When cubic F1 Na3 S1 (Pm-3m) is calculated with hybrid DFT (HSE06), the mass density is 2.327 g cm⁻³, the nearest-neighbor distance averaged over all atoms is 2.387 Å, the unit cell dimension a is 4.408 Å and the average Na-site bond length (2 nearest neighbors) is 2.204 Å.
We ran MS2 on Sn5Ge6C (P3m1) and found that its reflectivity at 589 nm is 43.45 %, its refractive index at 589 nm is 4.080, its imaginary refractive index (589 nm) is 1.748, its refractive index at 193 nm is 0.726 and its imaginary refractive index (193 nm) is 2.286.
When trigonal Hf1 Se4 Ta1 (P-3m1) is calculated with r2SCAN+rVV10, the elastic tensor component C33 is 41.93 GPa, the elastic tensor component C44 is 13.70 GPa and the VRH Poisson's ratio is 0.216.
We ran hybrid DFT (HSE06) on Sn4CSi3 (Amm2) (-1% biaxial strain in the (001) plane) and found that its electronic density of states near the Fermi level (within about 0.2 eV) is 0.037 states/eV per atom.
We ran MACE-MPA-0 (machine-learned potential) on cubic Cd3 Pb1 Te4 (Pm-3m) and found that its mean atomic volume is 31 Å³ per atom.
When monoclinic Mn1 Ni8 Pt2 (C2/m) is calculated with SevenNet-0 (machine-learned potential) (remark: without LO-TO splitting), the top zone-centre optical mode is 262 1/cm.
When cubic Cu4 Ga1 Zr1 (F-43m) is calculated with hybrid DFT (HSE06), the ΔH_f is -0.1 eV per atom.
When MgLaPt2Al2 (P-3m1) is calculated with LAK, the electronic density of states near the Fermi level (within about 0.2 eV) is 0.512 states/eV per atom.
When tetragonal Pd1 Ti1 (P4/nmm) is calculated with EAM (force field), the K_0 is 136 GPa.
We ran DFT (PBEsol) on MnCoSn (I4mm) and found that its mean atomic volume is 14 Å³ per atom.
When Rb5CuAs2 (R-3m) (on the lattice of Cs5CuAs2) is calculated with DFT (PBEsol), the theoretical direct gap E_g,dir is 0.400 eV.
We ran HSE06+D3 on C5H5BrIN (P21/m) and found that its average distance from the Br site to the atoms in its nearest-neighbour shell is 1.867 Å.
We ran DFT (PBEsol) on trigonal C2 Cu2 N2 Se1 Te1 (P3m1) and found that its electron band mass is 0.41 m₀.
When BiNiO3 (Pm-3m) is calculated with OFR2, the electronic density of states near the Fermi level (within about 0.2 eV) is 0.252 states/eV per atom and the relative energy E_rel (reference: R-3c structure) is 80.76 meV/atom.
We ran SCAN+rVV10 on monoclinic Br3 C1 F3 Si1 (C2/m) (remark: doubtful: it includes the strain energy of another functional's geometry) and found that its ΔH_f is -1.4 eV per atom.
We ran SevenNet-l3i5+D3(BJ) (machine-learned potential) on triclinic C10H8N2O2Te (P-1) (remark: doubtful: it relaxed to a cell whose proportions differ from the given one's by over 8%) and found that its K_0 is 15 GPa.
When tetragonal F5 Pd1 Tl2 (P4/mmm) is calculated with SevenNet-l3i5 (machine-learned potential) (remark: without LO-TO splitting), the top zone-centre optical mode is 466 1/cm.
When cubic Cu3 Ni5 Sn4 Zr4 (P-43m) is calculated with r2SCAN+rVV10, the mean atomic volume is 16 Å³ per atom.
We ran BEEF-vdW on hexagonal Cu1 Na1 Se1 (P63/mmc) and found that its K_0 is 40 GPa.
We ran DFT-LDA on tetragonal Co5 Ir1 (P4/mmm) and found that its magnetization M is 1.2 μB per atom.
We ran hybrid DFT (HSE06) on trigonal Al3 As2 Ga3 N4 (P3m1) (using the Ga3Al3N4P2 cell parameters) and found that its theoretical energy band gap is 0.0 eV.
We ran DFT (r2SCAN) on monoclinic Al5 Ni2 Ru3 (P2/m) and found that its unit cell dimension a is 6.473 Å, its b is 3.022 Å, its lattice parameter c is 6.493 Å, its mass density is 7.262 g cm⁻³, its nearest-neighbor distance averaged over all atoms is 2.507 Å and its cell angle beta (conventional cell) is 90.45 degrees.
We ran hybrid DFT (HSE06) on monoclinic Co3 Cu7 (Cm) (remark: doubtful: it includes the strain energy of another functional's geometry) and found that its ΔH_f is 0.1 eV per atom.
When Zr2PdLi3Al2 (P3m1) (on the lattice of Zr2PdCu3Al2) is calculated with DFT (PBEsol), the electronic density of states near the Fermi level (within about 0.2 eV) is 0.652 states/eV per atom.